Calculations on La<sub>4</sub>Pt<sub>2</sub>Pd<sub>2</sub>As<sub>3</sub>P (C2) (-1% (001) biaxial strain) with HSE06 yield a calculated band gap of 0.00 eV.
With PET-OMAD-S (machine-learned potential), we obtain for Sc<sub>6</sub>PtSe<sub>2</sub> (scandium platinum selenide) (P-62m) a formation energy of -1.02 eV/atom.
With PBEsol, we obtain for Ba2YBiO2Te3 (Cm) a calculated band gap of 1.84 eV.
Calculations on Hf<sub>3</sub>CrSe<sub>8</sub> (hafnium chromium selenide) (P-3m1) with r2SCAN+rVV10 yield a formation energy of -1.30 eV/atom.
With LDA, we obtain for CaPt2Au4 (I4/mmm) (-1.2% uniaxial strain along [110]) a density of states within about 0.2 eV of the Fermi level of 0.403 states/eV per atom.
With PBEsol, we obtain for B8 AlAs (under uniaxial strain of +1% in the [0001] direction) a density of states within about 0.2 eV of the Fermi level of 0.225 states/eV per atom, a mean Fermi velocity of 6.260 10⁵ m/s, an energy relative to the unstrained cell of 0.351 meV/atom and a uniaxial stress, positive in tension of 1.018 GPa.
Calculations on HfZr3P4 (P3m1) with PET-OMat-S (machine-learned potential) yield a lowest optical phonon at the zone centre (negative if imaginary) of 54.53 cm⁻¹.
Calculations on MgCu<sub>3</sub>S<sub>3</sub>Te (P3m1) with r2SCAN yield a density of states within about 0.4 eV of the Fermi level of 0.641 states/eV per atom.
Calculations on La3YLu2O9 (P3m1) with r2SCAN (remark: doubtful) yield a hole mass (harmonic mean over directions) of 3.884 m_e.
With r2SCAN+rVV10, we obtain for FrKMnF<sub>5</sub> (francium potassium manganese fluoride) (Pmmm) a formation energy of -3.04 eV/atom.
Calculations on Sc<sub>5</sub>InN<sub>6</sub> (scandium indium nitride) (P4/mmm) with PET-OMat-S+D3(BJ) (machine-learned potential) yield a volume of 11.5 Å³/atom.
Calculations on Co6Zn3Al2Ga (Cmmm) with HSE06 yield a calculated band gap of 0.00 eV.
With LDA, we obtain for HgO (mercury oxide) (P3<sub>2</sub>21) (under uniaxial strain of -1% in the [11-20] direction) (remark: doubtful) a hole mass (harmonic mean over directions) of 1.772 m_e.
Calculations on PbTi<sub>3</sub>O<sub>7</sub> (lead titanium oxide) (P2<sub>1</sub>/m) (under uniaxial strain of -1% in the [100] direction) with PET-MAD-S 1.6 (machine-learned potential) yield an energy relative to the unstrained cell of 0.645 meV/atom and a uniaxial stress, positive in tension of -1.707 GPa.
Calculations on intermetallic MgGa (C2/m) with vdW-DF-cx yield a density of states within about 0.2 eV of the Fermi level of 0.373 states/eV per atom and a mean Fermi velocity of 10.78 10⁵ m/s.
With PBEsol, we obtain for Co7Pt (Fm-3m) (+3% biaxial strain in the (001) plane) a magnetic moment of 1.50 μB/atom.